{"compound": "Sn₆Ge₅Si", "space_group": "P3m1", "system": "neutral Ge vacancy (site 2 of 5), relative to the pure elements, supercell of 36 atoms", "method": "DFT-HSE06", "remark": "doubtful: it includes the strain energy of another functional's geometry", "defect formation enthalpy ΔHf [eV]": 0.64}
{"compound": "CaPd₃Ge₂", "space_group": "P6₃/mmc", "system": "neutral Pd vacancy (7-fold site), calculated in a cell of 36 atoms", "method": "DFT-r2SCAN", "mean density of states in a window of roughly ±0.4 eV centred on EF [states/eV per atom]": 0.430}
{"compound": "CN", "space_group": "Pnnm", "system": "Se dopant on a N site, 1 in every 32 substituted", "method": "r²SCAN+D3(BJ)", "computed widest band gap in the vicinity of the Fermi level [eV]": 1.719, "computed E_gap (HOMO-LUMO) [eV]": 1.719}
{"compound": "In5As2Sb3", "space_group": "Cm", "system": "neutral H interstitial, 30-atom cell, from the pure elements", "method": "PBEsol+D3(BJ)", "remark": "doubtful: it includes the strain energy of another functional's geometry", "defect formation enthalpy ΔHf [eV]": 0.94}
{"compound": "Y₇Pd₂S₂(010)", "space_group": "Imm2", "system": "22.3 Å thick film", "method": "DFT-r2SCAN", "surface energy [J m-2]": 1.43}
{"compound": "Bi₂Pd", "space_group": "Fm-3m", "system": "neutral Bi vacancy, Pd-rich limit, 24-atom supercell", "method": "MS-B86bl", "remark": "doubtful: it includes the strain energy of another functional's geometry", "defect formation enthalpy ΔHf [eV]": 0.94}
{"compound": "BaSrBi₄O₁₂", "space_group": "C2/m", "method": "vdW-DF3-opt1", "remark": "doubtful: it includes the strain energy of another functional's geometry", "SrBi₂O₆–BaBi₂O₆ mixing energy (P-31m endmembers as reference) [meV/atom]": 6.587}
{"compound": "La2Pt3PdSn2", "space_group": "P3m1", "method": "DFT-r2SCAN", "mean density of states in a window of roughly ±0.2 eV centred on EF [states/eV per atom]": 0.529}
{"compound": "BaCu₂Te₂(010)", "space_group": "Pnma", "system": "8.8 Å thick film", "method": "DFT (LDA)", "ionization energy [eV]": 3.95}
{"compound": "Fe₅Rh(100)", "space_group": "C2/m", "system": "8.6 Å thick film", "method": "r²SCAN+rVV10", "remark": "doubtful: it includes the strain energy of another functional's geometry", "surface energy [J m-2]": 2.81}
{"compound": "MnFeAu8Zn6", "space_group": "I4/mmm", "method": "MACE-MPA-0 (machine-learned potential)", "bulk modulus [GPa]": 116}
{"compound": "Zr₄C₂SiSn", "space_group": "P-6m2", "system": "neutral Si-on-C antisite defect, calculated in a cell of 32 atoms", "method": "DFT-r2SCAN", "mean density of states in a window of roughly ±0.4 eV centred on EF [states/eV per atom]": 0.359}